Computed values

2D GeSe (monolayer, SnS prototype) (at +2% strain along the armchair axis with the other axis held, uniform polarization reversal at fixed lattice) was studied in r2SCAN+rVV10 (remark: not checked against measurements; the gap closes away from the polar form, so it's sensitive to the k-mesh), where its E_barrier (polarization switching) equals 457.26 meV per 4-atom cell. an SnS-type monolayer of SnS (at -4% biaxial strain, uniform polarization reversal at fixed lattice) was studied in r2SCAN+rVV10 (remark: not checked against measurements), where its E_barrier (polarization switching) equals 35.96 meV per 4-atom cell.